DFT results

With r2SCAN+rVV10, we obtain for a film of rhombohedral MgTiO3(0001) on palmierite-type Ba3P2O8(0001), fit 2 a work per unit area to separate the interface into two free surfaces of 1.40 J m⁻², a minimum distance across the interface d_min of 1.98 Å and a potential step due to the interface dipole of -0.0337 eV. With r2SCAN+rVV10 with HSE06 band edges, we obtain for I41/a ZrGeO4(001) on F-43m BAs(110), fit 2 a valence band offset ΔE_v (positive if lower in BAs) of -3.83 eV and a conduction band offset ΔE_c (positive if lower in BAs) of 0.235 eV. Calculations on Pm-3m NbIr3(100) on Fm-3m CaF2(111), fit 3 with r2SCAN+rVV10 yield a minimum distance across the interface d_min of 2.09 Å and a potential step due to the interface dipole of 1.70 eV. With a dielectric-dependent hybrid+SOC, we obtain for the junction between BaSn0.75Ti0.25O3 and KNbO3 on a (001) SrHfO3 substrate a valence band offset ΔE_v (positive if lower in KNbO3) of -0.628 eV, a computed E_g(BaSn0.75Ti0.25O3) of 4.35 eV and a computed E_g(KNbO3) of 2.72 eV. Calculations on a film of 3C-Ag(111) on orthorhombic Si2N2O(100), fit 3 with r2SCAN+rVV10 (remark: this method failed a lab check: work of separation) yield a work per unit area to separate the interface into two free surfaces of 1.40 J m⁻². Calculations on a film of tetragonal Cr5B3(112) on rhombohedral Bi2GeTe4(0001) with r2SCAN+rVV10 yield a minimum distance across the interface d_min of 2.52 Å and a potential step due to the interface dipole of 0.234 eV. With r2SCAN+rVV10 with HSE06 band edges, we obtain for monoclinic CaGa4O7(100)/monoclinic Ga2O3(100) a valence band offset ΔE_v (positive if lower in Ga2O3) of 0.623 eV and a conduction band offset ΔE_c (positive if lower in Ga2O3) of 0.940 eV. Calculations on a film of orthorhombic Ba2PdF6(100) on tetragonal LaOF(001) with r2SCAN+rVV10 yield a work per unit area to separate the interface into two free surfaces of 1.31 J m⁻², a minimum distance across the interface d_min of 2.39 Å and a potential step due to the interface dipole of -1.58 eV.